First-principles data

Be2CdTe3 in Cc, No. 9
functional: r2SCAN+rVV10
volume: 26 Å³ per atom

RhAl7Cu8O16 in R-3m, No. 166, (11-20) surface plane
functional: DFT (r2SCAN)
γ_surf: 1.4 J/m^2

WInO4 in Cmmm, No. 65
functional: r2SCAN+rVV10
volume: 12 Å³ per atom

Bi2SeS2 in Pnma, No. 62, (100) surface plane, slab: large
functional: the study of adsorption in HSE06+D4 (starting from r2SCAN+rVV10's structures)
adsorption energy E_ads of CO calculated using HSE06 with the D4 dispersion correction: -0.11 eV

GaSm2Te in R-3m, No. 166
functional: DFT (r2SCAN)
shear modulus: 29 GPa
tensile modulus: 75 GPa

Au7Pd5 in C2/m, No. 12, (40-1) surface plane
functional: RPBE
γ_surf: 0.9 J/m^2

Mn2LaSr3O8 in Amm2, No. 38
functional: DFT (r2SCAN)
ΔHf: -2.9 eV per atom

Cu2ThP2 in P-3m1, No. 164, (10-11) surface plane, slab: large
functional: the study of adsorption in HSE06 (starting from r2SCAN's structures)
remark: at this coverage
Ead of H using HSE06: 0.99 eV

Nb2CP MAX phase, nonmagnetic calculation
functional: DFT (r2SCAN)
volume: 14 Å³ per atom

IrCa2 in Fm-3m, No. 225, (211) surface plane
functional: DFT (r2SCAN)
γ_surf: 0.8 J/m^2

CrRb2O4 in Pnma, No. 62, (001) surface plane
functional: DFT (r2SCAN)
r2SCAN energy change on adsorption of H2 without dissociation: -0.06 eV

Mg2VO3 in P-3m1, start: r²SCAN
functional: spin-polarised G0W0 from r2SCAN
lowest empty d level relative to the conduction band minimum (G0W0 on top of r²SCAN): 0.88 eV

CuMgInTe3 in Cm
functional: r2SCAN+rVV10
mass per unit volume: 5.22 g/cm³
energy above the convex hull of competing phases: 26 meV/atom
cohesive energy per atom: 3.21 eV per atom

Pd7B3 in P63mc
functional: DFT (r2SCAN)
compression modulus: 189 GPa

Nd3GaC3 in Pmma, (201) surface
functional: r2SCAN+D4
γ_surf: 1.4 J/m^2

Cs4Au in Cmmm, (131) surface
functional: r2SCAN+rVV10
γ_surf: 0.2 J/m^2